Q: What does BEEF-vdW, on RPBE's structures give for the (11-20) surface of Fe5Co2 [R-3m]?
A: The BEEF-vdW oxygen adsorption energy E_ads is -0.76 eV.

Task: estimate the BEEF-vdW, on RPBE's structures result for the (111) facet of orthorhombic TiW [Cmmm, no. 65].
Answer: BEEF-vdW oxygen adsorption energy E_ads -2.49 eV, BEEF-vdW nitrogen adsorption energy E_ads -2.58 eV and BEEF-vdW adsorption energy difference (N minus O) -0.08 eV